compound  symmetry  case  method  remark  result  measured
AsNbS4  P-6m2  -  PBE+D3(BJ)  -  density 4.300 g/cc; average distance from each atom to its closest neighbor 2.491 angstrom; cell parameter a 3.303 angstrom; c-axis lattice parameter 12.10 angstrom; mean distance d_avg of the 6 nearest atoms from the As site 2.516 angstrom  -
ZrMoS5  I4mm  at 2 GPa  PET-OMat-S (machine-learned potential)  -  volume per atom 33.8 Å³/atom  -
Ru₃PbO₈  C2/m, #12  uniaxial strain ∥ [001]: -2%  DFT (PBE)  -  volume per atom 11.8 Å³/atom  -
NiCoBaAs₂  I4̄m2, #119  -  PW91  -  near-Fermi-level density of states (DOS, window half-width ≈ 0.2 eV) 0.929 states/eV per atom; electron spin polarization in an energy window around E_F -17.43 %  -
Fe₅MnSe₆  P3̄m1, #164  +1.2% biaxial strain parallel to (0001)  DFT (LDA)  -  total magnetic moment per atom 0.22 μB/atom  -
NbBiK₂O₆  Pmm2, #25  -  MACE-MPA-0 (machine-learned potential)  -  volume per atom 14.7 Å³/atom  -
MnVO4  P21/c  +0.8% biaxial strain in the (010) plane  DFT (PBE)  -  near-Fermi-level density of states (DOS, window half-width ≈ 0.4 eV) 0.346 states/eV per atom; electron spin polarization in an energy window around E_F 60.24 %; maximum atom-resolved spin moment 2.743 μ_B; E_strain 1.156 meV per atom; mean in-plane stress (negative in compression) 2.331 GPa  -
GeSi₃O₈  C2, #5  uniaxial strain ∥ [010]: +2.4%, transverse dimensions constant  DFT (PBEsol)  -  average distance from each atom to its closest neighbor 1.633 angstrom; shortest O–X distance (X in the first shell) 1.619 angstrom; largest O–ligand distance in the first coordination shell 1.744 angstrom  -
GeSi₃C₃Sn  Cm, #8  -0.5% biaxial strain parallel to (100)  PET-OMat-S (machine-learned potential)  -  volume per atom 13.9 Å³/atom  -
Fe₂OTe  -  sheet  DFT (PBEsol)  doubtful: the cells may differ in a second way, such as a distortion that only some of them made, so their differences needn't come from the stated change  heat of formation -0.36 eV/atom  -
hexagonal boron nitride  -  uniaxial strain ∥ [11̄00]: -0.8%  rVV10  -  cell parameter a 2.505 angstrom; c-axis lattice parameter 6.652 angstrom; density 2.269 g/cc; average distance from each atom to its closest neighbor 1.446 angstrom; shortest B–X distance (X in the first shell) 1.446 angstrom; largest B–ligand distance in the first coordination shell 1.452 angstrom  unstrained BN (hexagonal, graphite-type, P63/mmc): a = 2.504 Å; unstrained BN (layered, graphite-like, P63/mmc): density = 2.25 g/cm³
ScInN₂  P3m1, #156  -  PET-OMat-S (machine-learned potential)  -  volume per atom 15.3 Å³/atom  -